First-principles data

We ran one-shot HSE06 on r2SCAN+rVV10 orbitals and geometries on a free-standing α-Ga2O3(01-12) slab (corundum, R-3c) with 4 cation layers (hkl relative to a 5.0 Å × 5.0 Å × 13.4 Å cell, unpassivated) (remark: not checked against measurements; the k-mesh can miss a band edge) and found that its VBM depth below the mean vacuum level of the two faces is 7.78 eV, its χ (mean of both faces) is 3.77 eV and its calculated band-gap energy (counting any surface states) is 4.02 eV.

We ran HSE06 on r2SCAN+rVV10 geometries on an unsupported (111) nanosheet comprising 2 cationic layers of orthorhombic Pca21-ZrO2 (polarization along c, 1 F⁻ adsorbed on the positive surface and 1 O replaced by F on the negative surface per 46 Å² cell) (remark: this method missed its lab check; the k-mesh can miss a band edge) and found that its ionization energy from the bulk VBM at the positive polar surface is 8.55 eV and its ionization energy from the bulk VBM at the negative polar surface is 7.92 eV.